Formula; System; Theory; Remark; Result
amorphous Al2O3 with 7.2 OH/nm²; "reaction C2H5O* + H2 → C2H6O + H* at a full inhibitor layer of iodoethane (bound by EtI + H* → C2H5* + HI; 4.5 per nm²), in-plane cell area 1.11 nm²"; HSE06-D3(BJ)//r2SCAN+rVV10; "r2SCAN+rVV10 missed its lab check on layers' densities and losses; a lower path may exist; one patch of a glass that a learned potential made; the slab has a lower form"; "surface reaction barrier starting from the adsorbed state 1.66 eV; ETS relative to the separated reactants 1.52 eV"
amorphous SiO2 with 4.1 OH groups/nm²; "C atom (in a molecule with no bond to the surface; bonded to 2 H, O and C) of intact adsorbed BuOH, at a coverage of 0.69/nm²"; HSE06 ΔSCF on r2SCAN+rVV10 geometries; "not checked against measurements; one small patch, and a learned potential made the glass; the surface is metastable, as it has a lower form"; core-level C 1s binding-energy shift (relative to C bonded to 2 H, O and C in gaseous BuOH) -0.14 eV